DFT results

r2SCAN+D4 gives LuOAt (P21/c, #14) a magnetic moment of 0.0 μB per atom.
r2SCAN+rVV10 predicts that rhombohedral NdOF (R-3m, #166) (remark: 4f moments left out) has a magnetic moment of 0.0 μB per atom.
GGA-PBEsol predicts that the calcium yttrium silver sulfide CaY2Ag2S5 (Cm, #8) has a magnetic moment of 0.0 μB per atom.
r2SCAN+rVV10 predicts that CuAu3S2 (R-3m) has a magnetic moment of 0.0 μB per atom.
r2SCAN+D4 gives AlC2N3Te (Pmmn, #59) a magnetic moment of 0.0 μB per atom.
LDA gives the La-Ir-Sn compound LaIr2Sn2 (I4/mmm, #139) a magnetic moment of 0.0 μB per atom.
r²SCAN predicts that the calcium lead oxide CaPbO3 (Cmcm, #63) has a magnetic moment of 0.0 μB per atom.
r²SCAN predicts that the Zr-Nb-Al-Sn compound Zr3Nb2AlSn3 (P63/mcm, #193) has a magnetic moment of 0.0 μB per atom.
optB86b-vdW predicts that the lutetium thorium selenide LuThSe4 (P4mm, #99) has a magnetic moment of 0.0 μB per atom.
r2SCAN+rVV10 predicts that the thallium lutetium telluride TlLuTe2 (R-3m, #166) has a magnetic moment of 0.0 μB per atom.
GGA-PBE gives the Li-Pt-Bi compound Li3Pt2Bi (P-4m2, #115) a magnetic moment of 0.0 μB per atom.
r²SCAN gives the Li-Pd compound LiPd7 (Fm-3m, #225) a magnetic moment of 0.3 μB per atom.
r²SCAN predicts that the Ba-In-Ga compound BaInGa3 (I-4m2, #119) has a magnetic moment of 0.0 μB per atom.
LDA gives AcTe2 (P4/nmm) a magnetic moment of 0.0 μB per atom.
r2SCAN+rVV10 gives K2TeI6 (P21/c, #14) a magnetic moment of 0.0 μB per atom.
r²SCAN predicts that ZrTaC2 (R-3m) has a magnetic moment of 0.0 μB per atom.
GGA-PBE gives the lanthanum rhodium hydride LaRhH3 (Pm-3m, #221) a magnetic moment of 0.0 μB per atom.
r2SCAN+rVV10 predicts that the barium chromium sulfide BaCrS2 (P4/nmm, #129) has a magnetic moment of 0.0 μB per atom.
r²SCAN gives the promethium tantalum oxide PmTaO4 (C2/c, #15) (remark: 4f moments left out) a magnetic moment of 0.0 μB per atom.
r2SCAN+rVV10 predicts that the titanium tin telluride TiSnTe (P4/nmm, #129) (remark: the magnetic order is undecided) has a magnetic moment of 0.1 μB per atom.
r2SCAN+U predicts that RbLiO (Cmce) has a magnetic moment of 0.0 μB per atom.
r²SCAN gives LiPtO2 (C2/m) a magnetic moment of 0.0 μB per atom.
rev-vdW-DF2 gives the Ta-Mo-Pt compound TaMoPt4 (Pmmm, #47) a magnetic moment of 0.0 μB per atom.
r2SCAN+rVV10 gives the barium silver selenide BaAg2Se2 (P-3m1, #164) a magnetic moment of 0.0 μB per atom.